Compound & Symmetry & System & Functional & Remark & Result \\
\hline
Hf5In3 & P63/mcm & neutral Hf vacancy (8-fold site), 32-atom cell & r2SCAN & - & density of states within about 0.4 eV of the Fermi energy 0.810 states/eV per atom \\
Sc5Al3 & P4/mmm & neutral Sc-on-Al antisite (site 1 of 2), 32-atom cell, Sc-rich & r²SCAN+rVV10 & doubtful: it includes the strain energy of another functional's geometry & defect formation energy 0.28 eV \\
Ca6 Sn1 Zn5 & Immm & neutral v$_\text{Ca}$ (next to 6 Ca, 2 Sn and 6 Zn), 24 atoms/cell & PBEsol & - & density of states within about 0.4 eV of the Fermi energy 0.611 states/eV per atom \\
As1 Te3 Y4 & Cmmm & neutral N$_\text{i}$, relative to the pure elements, supercell of 32 atoms & HSE06 & doubtful: it includes the strain energy of another functional's geometry & defect formation energy -1.12 eV \\